DFT results

crystal & space group & case & functional & remark & result \\
\hline
a-InGaO (In:Ga = 3:1) & - & O atom (bonded to 4 In at 2.14 to 2.35 Å), defect-free, melt-quenched sample 5 & LAK on r²SCAN geometries & such values missed their lab check; a learned potential made the glass & ¹⁷O C_Q 1.98 MHz \\
amorphous InGaZnO$_4$ quenched at 270 K/ps & - & O atom (neighbours Zn at 1.87 Å (which has 3 O), Ga at 1.94 Å (5 O), In at 2.18 Å (6 O), Ga at 2.20 Å (5 O); 2.79 Å from the defect) at an O vacancy (charge +2; the missing O was bonded to 1 Ga and 2 Zn; nearest metals Zn at 2.2 Å, Zn at 2.4 Å, Ga at 2.5 Å, Ga at 2.7 Å and Ga at 2.7 Å), 1 eV line broadening, absolute energy scale set by the measured peak of ZnO & r²SCAN with half a core hole & not checked against measurements; a learned potential made the glass; includes a lasting rearrangement of the glass & oxygen K-edge photoabsorption cross section at peak 1 of 3 1.27 Mb; oxygen K-edge photoabsorption cross section at peak 2 of 3 0.92 Mb; maximum cross-section of the 3rd of 3 peaks in the O K-edge absorption spectrum 0.64 Mb \\
amorphous mixed oxide of indium, gallium and zinc in the atomic proportions 2:1:3 & - & In atom (bonded to 6 O; 3.15 Å from the defect) (the lower in coupling of 2 such) at interstitial H (charge -1; as a hydroxyl; nearest metals Zn at 2.5 Å, In at 2.7 Å, Zn at 2.7 Å, Zn at 2.8 Å and In at 3.1 Å) & r²SCAN & such values missed their lab check, which had only other elements; a learned potential made the glass; metals trap two of the electrons, and in HSE06 such forms are almost never as stable as charge +1; includes a lasting rearrangement of the glass & C_Q(¹¹⁵In) 126 MHz; quadrupolar asymmetry parameter η$_Q$ 0.66 \\
β-Si$_3$N$_4$ & - & Rh atom occupying a Si lattice site ($\mathrm{Rh_{Si}}$), charge 0, spin 1/2, about Cs symmetry, nucleus: N with 2 Si at 1.69 to 1.71 Å and 1 Rh at 1.95 Å, 1.95 Å from the atom with the most spin, mean of 2 alike & HSE06 & - & isotropic ¹⁴N hfcc 6.87 MHz; ¹⁴N anisotropic hyperfine constant b (A∥ = a + 2b) 5.52 MHz; e²Qq/h (¹⁴N) -2.79 MHz; electric field gradient asymmetry parameter 0.85; local spin population from Voronoi analysis 0.091 electrons; l = 0 projected spin population in the atom's PAW sphere 0.004 electrons \\
a-GaZnO (Ga:Zn = 5:1) & - & Ga atom (with a share of the trapped electrons; neighbours O at 1.86, 1.90 and 1.94 Å; nearest metal Ga at 2.46 Å; 1.56 Å from the defect) at an O vacancy (charge 0; the missing O was bonded to 3 Ga and 1 Zn; nearest metals Ga at 1.6 Å, Ga at 1.8 Å, Ga at 2.1 Å, Zn at 2.7 Å and Ga at 3.5 Å) & r²SCAN & such values missed their lab check; a learned potential made the glass & C_Q(⁷¹Ga) -17.9 MHz; quadrupolar asymmetry parameter η$_Q$ 0.63 \\
reaction H3PO4 + AlCl2(NH2)(H2O) → NH3 + P(O)(OH)2(OAlCl2(H2O)) in water & - & undissociated molecules at 1 mol/L in pure water, no explicit solvent & PBE0-D3(BJ)/SMD//B3LYP-D4 & checked against only a few measurements & G(products) − G(reactants) at 25 °C 3.8 kJ mol⁻¹ \\
OH-terminated α-quartz SiO$_2$(0001) with 9.7 OH nm⁻² as geminal silanols & - & N atom (in C4H12N, which has no bond to the surface; bonded to 2 H and 2 C; donating 2 H bonds to O) of reacted HNEt2 (turned into C4H12N (with H from the slab, with no bond to the surface)), 0.70 nm⁻² coverage & r²SCAN ΔSCF on r²SCAN+rVV10 geometries & not checked against measurements; other products may be lower & core-level N 1s binding-energy shift (relative to N bonded to H and 2 C in gaseous HNEt2) 2.25 eV; initial-state part of the N 1s shift (relative to N bonded to H and 2 C in gaseous HNEt2) 3.15 eV; final-state (screening) part of the N 1s shift (relative to N bonded to H and 2 C in gaseous HNEt2) -0.90 eV \\
wurtzite AlN & P6$_3$mc, No. 186 & Ca–vacancy complex ($\mathrm{Ca_{Al}}$–$\mathrm{Vac_{N}}$), most favourable atomic arrangement for each defect charge & HSE06 & not checked against measurements & E$_f$(strained) − E$_f$(unstrained) for q = +2 at E$_F$ = E$_{VBM}$, hydrostatic ΔV/V$_0$ = -1.5% 256 meV; E$_f$(strained) − E$_f$(unstrained) for q = +2 at E$_F$ = E$_{VBM}$, hydrostatic ΔV/V$_0$ = +1.5% -262 meV; formation energy at -2% (001) biaxial strain relative to the unstrained crystal, charge state +2, Fermi level at the valence band maximum 258 meV; formation energy at +2% (001) biaxial strain relative to the unstrained crystal, charge state +2, Fermi level at the valence band maximum -347 meV; change in defect formation energy at -1% strain under uniaxial stress along [100] for charge state +2, most favorable orientation, Fermi level at the VBM 37 meV; change in defect formation energy at +1% strain under uniaxial stress along [100] for charge state +2, most favorable orientation, Fermi level at the VBM -59 meV \\
sinoite (Si$_2$N$_2$O) & - & Mn atom occupying a Si lattice site ($\mathrm{Mn_{Si}}$), charge -1, spin 2, about C1 symmetry, nucleus: Si with 1 O at 1.62 Å and 3 N at 1.68 to 1.74 Å, 3.01 Å from the atom with the most spin & DD-PBE0 on HSE06 geometries & - & local spin population from Voronoi analysis 0.011 electrons \\
elementary step *AlI + *H → *Al + *HI on the Al-terminated (10-11) surface of Ni$_2$Al$_3$ & - & - & RPBE//rev-vdW-DF2 & this method puts whole depositions too far uphill & ΔE$_{rxn}$ (species adsorbed separately) 1.97 eV \\
the reaction Ir(CH2CHCH2)(CO)3* + O* → Ir(CO)3* + CH2CH(CH2)O* on Ir(100) & - & - & RPBE//rev-vdW-DF2 & this method puts whole depositions too far uphill & ΔE$_{rxn}$ (species adsorbed separately) -0.29 eV \\
C2/m β-Ga$_2$O$_3$ with 4.17% V-for-Ga substitution (1.6×10²¹ dopants per cm³) & - & neutral impurity under periodic boundary conditions, site surrounded by 6 O, site-symmetry group m (C$_s$), cell held at the undoped r2SCAN lattice, without spin-orbit coupling & HSE06 on r²SCAN geometries & not checked against measurements & mean energy of the lowest majority-spin V d level in the conduction band above the valence band edge 5.19 eV; low-energy edge of the first majority-spin vanadium d level in the conduction band, referenced to the valence band top 5.13 eV; top of the lowest majority-spin V d level in the conduction band above the valence band edge 5.20 eV; electron occupancy of the lowest spin-up (majority) V d level in the conduction band 0.0 %; V contribution to the lowest V d level in the conduction band, majority-spin channel 77 % \\
4H-SiC(0001) slab whose top-layer Si atoms are each capped with a single H & - & etch step (*C)3Si• + HF(g) → (*C)3SiF + H(g) (the dangling bond taking F from HF), 0.98 nm² surface cell & HSE06-D3(BJ)//r²SCAN+rVV10 & on the hexagonally stacked one of this polytype's two terraces & vacuum-referenced energy of the slab's lowest unoccupied state after reaction and desorption of any volatile product -3.29 eV \\
HF adsorbed on the F-precovered (12.1 nm⁻²), Si-terminated (112) surface of tetragonal WSi$_2$ & - & surface cell area 1.24 nm² & optB88-vdW//rev-vdW-DF2 & the same calculation in rev-vdW-DF2 missed its lab check on clean surfaces; the surface itself rearranges; an adsorbed state may be short-lived; the layer has a lower arrangement that the search missed; the search may have missed a lower arrangement of the layer; may include a further rebuilding of the surface & adsorption energy ΔE$_{ads}$ (exothermic negative) -0.36 eV; ΔE$_{ads}$ relative to the clean surface (positive = weaker adsorption) -0.09 eV \\
C & Fd-3m & N on C's site next to N on C's site, charge +1, spin 1/2, about D3d symmetry, nucleus: N with 3 C at 1.48 Å, part of the defect and with the most spin, mean of 2 alike & DD-PBE0 on HSE06 geometries & - & isotropic ¹⁴N hfcc 92.9 MHz; ¹⁴N anisotropic hyperfine constant b (A∥ = a + 2b) 25.6 MHz; e²Qq/h (¹⁴N) -3.22 MHz; local spin population from Voronoi analysis 0.419 electrons \\
Si(111) with a monolayer of H (one on each outermost Si atom) & - & etch step (*Si)3SiCl + HF(g) → (*Si)2SiClF + *SiH (HF breaking the Si-Si back bond), 1.15 nm² surface cell & RPBE//r²SCAN+rVV10 & not checked against measurements; other bonds change too & energy change on forming the product from the separated reactants 0.27 eV \\
orthorhombic Hf$_{0.5}$Zr$_{0.5}$O$_2$ capacitor with TiN(111) electrodes & - & O atom (bonded to 2 Hf at 2.06 to 2.11 Å and 1 Zr at 2.07 Å; 2.4 Å from the defect's centre; 3.6 Å into the orthorhombic Hf0.5Zr0.5O2 from the electrode's outer plane that the polarization points away from) at F on O's site (1.4 Å outside the electrode's outer plane that the polarization points away from) in a stack & PBEsol ΔSCF on r²SCAN geometries & atoms' shifts narrowly missed their lab check; one small model of the interface; atoms move off their sites; the stack's own moments are left out; the oxide's binding energies are probably too high & Fermi-level-referenced O 1s binding energy (calibrated with one measured line) 531.24 eV \\
fluorinated rutile GeO2(110), with 5.6 terminal F and 5.6 bridging F per nm², after replacing 5.6 O per nm² by 2 F each & - & 1.07 nm² cell & r²SCAN+rVV10 & a rebuilt layer, which a real surface needn't reach; sensitive to the slab's thickness & d$_{avg}$ of uncleaved germanium–oxygen back bonds before the surface is modified (surface Ge subsequently raised and coordinated by 3 added F) 1.837 Å; Ge–O bond length following modification, averaged over the intact back bonds of raised surface Ge bonded to 3 added F 1.773 Å \\
reaction 5 TiCpCl3(g) + 3 SiCl4(g) + 16 H2(g) → Ti5Si3(s) + 5 CpH(g) + 27 HCl(g) & - & - & ωB97M-V with measured sublimation enthalpies and rev-vdW-DF2's formation energy of the solid & this method missed its lab check & reaction enthalpy ΔH at T = 298 K 22.61 eV \\
cubic Y2O3 & Ia-3 & Zr on Y's site next to a vacancy of O, charge 0, spin 1/2, on the Y site with 6 O at a mean 2.28 Å, about C1 symmetry, nucleus: O with 4 Y at 2.26 to 2.31 Å, 5.73 Å from the atom with the most spin & HSE06 & - & isotropic hyperfine parameter a for ¹⁷O -7.77 MHz; electron–nuclear dipolar coupling constant T for ¹⁷O (A∥ = A$_{iso}$ + 2T) -1.41 MHz; ¹⁷O NQCC -0.77 MHz; electric field gradient asymmetry parameter 0.46; local spin population from Voronoi analysis 0.028 electrons; l = 0 projected spin population in the atom's PAW sphere 0.001 electrons \\
bare m-ZrO$_2$(001) surface & - & etch step PF3(g) → F (on 2 Zr) + PF2 (on 1 O and 1 Zr), with the surface's Zr-O parted (PF3 breaking its P-F bond), 1.07 nm² surface cell & r²SCAN+rVV10 & the surface is metastable, as it has a lower form & zero-point correction to the activation barrier from the adsorbed state -0.01 eV; ZPE correction to E$_{TS}$ (referenced to separated reactants) 0.01 eV; zero-point correction to the adsorption energy before reaction 0.02 eV; zero-point energy correction to the reaction energy, from separated reactants to product 0.04 eV \\
migration of B atoms through the bulk rhodium lattice & - & - & r²SCAN+rVV10 & the same calculation in r2SCAN missed its lab check & Arrhenius activation energy for diffusion, including any point-defect formation term 2.23 eV \\
GeSe$_2$ with an amorphous structure & - & one Ne atom, diffusion bottleneck in a single cell, its center 2.06 Å from the closest atom of the guest-free glass, closest contact d(Ne–Se) = 2.75 Å & PBE0-D3(BJ) on r²SCAN+rVV10 geometries & not checked against measurements; a learned potential made the glass; the top is approximate, as no saddle converged & gas permeation barrier, taken as the maximum insertion energy along the easiest path through the glass with respect to the free gas 0.55 eV; overall diffusion barrier along the optimal minimum-energy path (MEP) through the glass, referenced to the lowest-energy site 0.61 eV \\
a single Co adatom on Al(111) under 1.5% of biaxial tension & - & - & RPBE & not checked against measurements; a lower route may have been missed; the adatom is metastable, as it's lower once it enters or rearranges the surface; functionals disagree on its spin & hopping diffusion barrier E$_{hop}$ along the lowest-barrier direction 0.329 eV; activation energy for adatom exchange with a surface atom 0.004 eV \\
otherwise bare InN(11-20) & - & reaction H2O(g) + H* → OH* + H2(g) (exchange with a surface group; the molecule's H atom bonds to the surface group's H atom, and the rest of the molecule stays on the surface) at a surface In atom, 1.40 nm² surface cell & r²SCAN+rVV10 & the saddle covers only part of the step & d(H–H) at the TS (bond formed) 0.76 Å; TS bond length of the O–H bond that is cleaved 2.48 Å; TS bond length of the In–H bond that is cleaved 2.51 Å; lower bound on the imaginary vibrational wavenumber of the transition state 32 cm⁻¹ \\
zircon-type HfSiO$_4$ & - & Ti–vacancy complex ($\mathrm{Ti_{Hf}}$–$\mathrm{Vac_{O}}$), charge -1, spin 1/2, about Cs symmetry, nucleus: Hf with 7 O at 2.09 to 2.27 Å, 3.63 Å from the atom with the most spin & HSE06 & hardly checked against measurements for such a metal; the isotropic part lacks core polarization & ¹⁷⁷Hf Fermi contact hyperfine interaction -1.65 MHz; dipolar ¹⁷⁷Hf hyperfine coupling constant T (A∥ = a$_{iso}$ + 2T) -0.08 MHz \\
perovskite-phase CaTiO$_3$ with Ce occupying 1 of the Ti sites in 8 formula units & - & relaxed to zero stress, space group P1, pseudocubic a ≤ b ≤ c, monodomain at 0 K, strain clamped & PBEsol & the same calculation in r2SCAN+rVV10 missed its lab check; seems to include a switch that may be irreversible; the cell is polar, so this may be a frozen ferroelectric's response; r2SCAN+rVV10 overestimates undoped CaTiO3's permittivity & dielectric constant along a between fields of ±1 MV/cm 120; P(1 MV/cm) − P(0) along a in the stiffer sense 6.63 μC/cm²; stored energy density at 1 MV/cm along a (stiffer field polarity) 3.40 J/cm³; induced dipole moment per unit volume along a at 1 MV/cm (softer bias polarity) 14.40 μC/cm²; stored energy density at 1 MV/cm along a (softer field polarity) 3.06 J/cm³ \\
RuTi & Pm-3m, No. 221 & Ni diffusing by the vacancy mechanism, replacing ruthenium, with a ruthenium-site vacancy as its partner & optB86b-vdW on r²SCAN geometries & not checked against measurements; an upper bound; activation energies built on it missed their lab check & migration barrier in all three dimensions 3.86 eV; highest transition-state energy among the impurity hops, referenced to the ground-state impurity–vacancy complex 3.20 eV \\
amorphous mixed oxide of indium, gallium and zinc in the atomic proportions 5:1:6 & - & In atom (bonded to 6 O at 2.11 to 2.34 Å), defect-free, melt-quenched sample 5 & r²SCAN with semicore states & such values missed their lab check, which had only other elements; a learned potential made the glass & C_Q(¹¹⁵In) 205 MHz \\
a Si dangling bond (backed by three Si) with added SH near the interface of nitrided SiO2 on Si(001) & - & 1.4 Å into the Si from interface 1 & HISS & one site in one model; shallow levels aren't counted; a lower structure may be missing; its depth differs with its charge & charge state stable for all Fermi levels in the Si band gap 0.00 e \\
wurtzite GaN & P63mc & Cd on Ga's site next to a vacancy of Ga, net spin 1 μB at charge +1 and 0 μB at charge 0 & r²SCAN & the same atoms are lower as another defect; such values missed their lab check & emission FWHM at 0 K for electron capture in charge state +1 0.39 eV \\
wet-etch step in which aqueous F⁻ breaks the In-O bond of the In$_2$O$_3$ cluster model InCl$_2$(H$_2$O)-OIn(OH)$_2$(H$_2$O) & - & 3 additional explicit H₂O, etchant at 1 mol L⁻¹, path starting with binding of the new group at the metal center & ωB97M-V/SMD//B3LYP-D4 & this method missed its lab check; the change with temperature is unreliable; the metal has fewer neighbors than in many solids, so may react far more easily than its film; the metal may hold too few waters; ωB97M-V's barriers on metals are below measured ones; forms with a further bridge, which can be much lower, were left out & ΔG‡(80 °C, largest rise from reactants or any earlier minimum) 42.0 kJ mol⁻¹; decadic logarithm of the Eyring–Polanyi rate per bond in s⁻¹ at 80 °C with etchant at 1 mol dm⁻³ 6.7 \\